Simulation summary

## C₂H₆Zn (P2₁/c), at a pressure of 3 GPa
HSE06+D3 results
calculated smallest direct gap: 5.660 eV

## Cl₆IP (P4̄2₁m)
TASK results
calculated smallest direct gap: 3.060 eV

## HgS₂Se₂Zn₃ (R3m), (0001) plane strained biaxially by +2%, remaining dimensions unchanged
HSE06 results
calculated smallest direct gap: 1.123 eV
E_strain: 7.226 meV atom⁻¹
half-trace of the in-plane stress tensor (compression negative): 2.601 GPa

## Ag₅F₂O₄P (Amm2), [100] axis strained uniaxially by -3%
r2SCAN results
calculated smallest direct gap: 0.778 eV

## cinnabar (HgS) (P3221)
DD-r²SCANH results
calculated smallest direct gap: 2.767 eV
experimental value: band gap = 2.03 eV (α, direct)

## AgCdGaSeTe₂ (Cc), (100) biaxial strain, ε = +1.5%
HSE06 results
calculated smallest direct gap: 0.948 eV
E_strain: 3.824 meV atom⁻¹
half-trace of the in-plane stress tensor (compression negative): 1.243 GPa

## SbSO (I4/mmm), on the lattice of SbSeO
HSE06 results
calculated smallest direct gap: 1.119 eV

## Be2SSe (I-42d), -2% biaxial strain in the (100) plane
HSE06 results
calculated smallest direct gap: 3.476 eV
hole effective mass (harmonic mean over directions): 0.454 m0
E_strain: 6.875 meV atom⁻¹
half-trace of the in-plane stress tensor (compression negative): -3.559 GPa

## Bi₂S₉Sb₂Sc₂ (Cm)
TASK results
calculated smallest direct gap: 1.802 eV

## Mg₄Se₅TeZn₂ (P3m1)
PBEsol results
calculated smallest direct gap: 0.795 eV

## SeTe₂ (R3m), (0001) biaxial strain, ε = -2.4%
rMGGAC results
calculated smallest direct gap: 1.137 eV

## BrCuH₃N (P2₁)
DD-PBE0 results
calculated smallest direct gap: 3.596 eV